Calculated properties

With r2SCAN, we obtain for a (111)-oriented surface of tetragonal CaSc<sub>4</sub>Au<sub>5</sub> (#123) a work function Φ of 3.37 eV.
Calculations on BiNbO4 (Pbcn) with the Bethe-Salpeter equation (on r2SCAN's bands) yield a BSE-calculated electron–hole binding energy of the lowest-lying spin-singlet exciton of 0.344 eV, a singlet–triplet exchange splitting of the lowest exciton of 27.3 meV, a polarization-maximized oscillator strength of the lowest bright excitonic transition of 1.06 per nm³, a total oscillator strength of the first bright excitonic transition of 0.35 per nm³, a splitting between the lowest singlet and the first non-dark singlet of 78 meV and an E(first bright exciton) − E(S<sub>1</sub>) of 78 meV.